Simulation summary

HSE06 with spin-orbit coupling gives ordered In0.75Al0.25As [P-43m] a HSE06 VBM valley splitting of 0.000 meV and a difference between the minimum direct gap and the fundamental gap (HSE06+SOC) of 0.00 eV.

r²SCAN, against HSE06's band edges predicts that the Mn interstitial in Zn3TeS2 [Cc] has a depth of the donor charge transition level from the CBM of 0.52 eV, an acceptor transition level relative to the valence band maximum of 2.53 eV and a distance of the deepest charge transition level from the closer band edge of 0.71 eV.

r2SCAN gives Ba2Mg7 [R-3m] a formation energy per atom of -0.07 eV/atom.

r²SCAN+rVV10 gives SrGeSe2 [P21/c] a cell volume per atom of 27.4 Å³/atom.

HSE06 predicts that ordered Bi2Te0.5S2.5 [P21/m] has a calculated E_gap of 1.55 eV.

r2SCAN predicts that eulytine (Bi4Si3O12) has a net spin moment of 0.00 μB per atom.

r2SCAN gives the (0 1 1) surface plane of YNbN2 [Pnma] a surface energy σ of 1.93 J/m^2.

r2SCAN gives interstitial O in Hf3N [R-3c] a binding energy Eb of one inserted O atom of 5.37 eV, a relaxation volume of one O interstitial of 0.4 Å³ and a change in the cell's net magnetic moment due to a single oxygen interstitial of 0.00 μB.

PBEsol predicts that Ag6InSb [Pmm2] has a calculated E_gap of 0.00 eV.

r2SCAN predicts that LaSb3S6 [P21/m] has a net spin moment of 0.00 μB per atom.

r2SCAN predicts that RbNbSBr4 [P4/n] has a crystal density of 3.43 g cm⁻³, an energy above the convex hull of competing phases of 58 meV per atom and a cohesive energy per atom of 3.50 eV/atom.

the study of a defect (r²SCAN, against HSE06's band edges) predicts that Cd on the Al site in Al2SiTe [I-42d] has an energy of formation of the defect with the Fermi energy at the gap centre, in the growth limit that favours it of 1.00 eV.